{"compound": "amorphous InGaZnO₄", "system": "In atom (bonded to 5 O; 3.88 Å from the defect) at an O vacancy (charge 0; the missing O was bonded to 1 Ga and 3 Zn; nearest metals Zn at 1.7 Å, Zn at 1.8 Å, Ga at 1.8 Å, Zn at 2.6 Å and In at 3.4 Å)", "method": "HSE06 on r2SCAN geometries", "remark": "such values missed their lab check, which had only other elements; a learned potential made the glass", "¹¹⁵In nuclear quadrupole coupling constant (C_Q) [MHz]": 271}